Calculated properties

Calculations on the band of the in-plane vibration of H bonded to three Rh (the higher in wavenumber of 2 such; one mode per cell) at the reacting site before the step Br* + H* → HBr (earlier: HBr dissociates at a bond to H) on bare rhodium (111) substrate (1.0 nm² per periodic cell) with r2SCAN+rVV10 (remark: not checked against measurements) yield an IR band intensity per simulation cell (electric field along the surface normal) of 0.0 km/mol.